Computed values

ZB GaAs, vacancy–boron defect pair (V_Ga–B_Ga), charge -1, spin 1, about Cs symmetry, nucleus: As with 1 B at 2.16 Å and 3 Ga at 2.49 Å, 3.56 Å from the atom with the most spin by DFT-HSE06 (remark: the isotropic part lacks core polarization; in a test radical the isotropic part was over 25% off the all-electron value) -> isotropic ⁷⁵As hyperfine coupling a 17.9 MHz, axial ⁷⁵As hyperfine coupling b (A∥ = a + 2b) 5.95 MHz